crystal  space group  theory  r2SCAN-calculated ε_inf
SrSnN2  I-42d, #122  DFT (r2SCAN)  5.87
CaZn(SCN)4  P-1, #2  DFT (r2SCAN)  3.18
Ga3SbSe2Br2  Imm2, #44  DFT (r2SCAN)  6.06
LiBiO2  C2/c, #15  DFT (r2SCAN)  4.50
SbS2  C2/m, #12  DFT (r2SCAN)  8.30
In5Te6Cl3  Pm, #6  DFT (r2SCAN)  5.76
sulvanite copper niobium selenide  P-43m, #215  DFT (r2SCAN)  6.56
BaScHO2  P4/mmm, #123  DFT (r2SCAN)  4.54
KAgTe  P4/nmm  DFT (r2SCAN)  5.97
KTa(BO3)2  R-3, #148  DFT (r2SCAN)  3.17
RbLaS2  R-3m, #166  DFT (r2SCAN)  4.30
Pb2BeO3  R32, #155  DFT (r2SCAN)  3.88